DFT results

Formula  Space group  System  Theory  Result
Ag3CuAl4  P4/mmm  -  DFT (PBEsol)  density of states within about 0.2 eV of the Fermi level 0.362 states/eV per atom; elastic constant C11 157.4 GPa; elastic constant C12 80.11 GPa; elastic constant C13 91.64 GPa; elastic constant C33 125.0 GPa; elastic constant C44 -7.67 GPa
MoTi$_2$SiC$_4$  P3m1, no. 156  -  r2SCAN meta-GGA  density of states within about 0.2 eV of the Fermi level 0.318 states/eV per atom
Li$_3$BiTe$_4$  Cmmm, no. 65  -  HSE06 hybrid DFT  density of states within about 0.2 eV of the Fermi level 0.156 states/eV per atom
Au3ZnAl2  P4/mmm  on the lattice of Ni3ZnAl2  r2SCAN+rVV10  density of states within about 0.2 eV of the Fermi level 0.175 states/eV per atom
La2NiZn  Amm2  +3% biaxial strain in the (001) plane  r2SCAN meta-GGA  density of states within about 0.2 eV of the Fermi level 0.927 states/eV per atom; mean Fermi velocity 2.446 10⁵ m/s; energy relative to the unstrained cell 8.093 meV/atom; mean in-plane stress, positive in tension 1.647 GPa
Mo$_5$W$_3$  Cmmm, no. 65  -  DFT (PBEsol)  density of states within about 0.2 eV of the Fermi level 0.510 states/eV per atom
BaMgAg2Au  Imm2  -  optB88-vdW  density of states within about 0.2 eV of the Fermi level 0.438 states/eV per atom
SrCoGa  P4/nmm, no. 129  -  HISS  density of states within about 0.2 eV of the Fermi level 0.192 states/eV per atom
NiAuTe  F-43m  on the lattice of NiCuTe  DFT (PBEsol)  density of states within about 0.2 eV of the Fermi level 0.395 states/eV per atom; mean Fermi velocity 7.825 10⁵ m/s; largest spin moment on one atom 0.000 μB
Si$_7$C  Pm, no. 6  -  DFT (PBEsol)  density of states within about 0.2 eV of the Fermi level 0.095 states/eV per atom
LaCd$_2$SnGe  I4mm, no. 107  at the lattice parameters of LaAg$_2$SnGe  DFT-LDA  density of states within about 0.2 eV of the Fermi level 0.355 states/eV per atom
Zr$_2$TiC  P$\bar{6}$m2, no. 187  -  HSE06 hybrid DFT  density of states within about 0.2 eV of the Fermi level 0.414 states/eV per atom
Sc2N  P-3m1  -  rMS-RPBEl  density of states within about 0.2 eV of the Fermi level 0.896 states/eV per atom; mean Fermi velocity 2.454 10⁵ m/s
Ti$_4$Fe  I4/m, no. 87  +1.6% biaxial strain parallel to (001)  HSEsol  density of states within about 0.2 eV of the Fermi level 0.824 states/eV per atom; energy relative to the unstrained cell 7.664 meV/atom; mean in-plane stress, positive in tension 5.046 GPa
Ge$_3$C  P6$_3$mc, no. 186  -  HSE06 hybrid DFT  density of states within about 0.2 eV of the Fermi level 0.093 states/eV per atom; shear modulus (Hill average) 68.47 GPa; Young's modulus (Hill average) 167.7 GPa; elastic constant C11 182.1 GPa; elastic constant C12 60.26 GPa; elastic constant C13 41.04 GPa
VCrW  I4mm  -  SCAN+rVV10  density of states within about 0.2 eV of the Fermi level 0.435 states/eV per atom; mean Fermi velocity 6.441 10⁵ m/s